crystal	symmetry	functional	average volume per atom [Å^3/atom]
ordered Zr0.75Ti0.25O2	P-43m	SevenNet-l3i5 (machine-learned potential)	11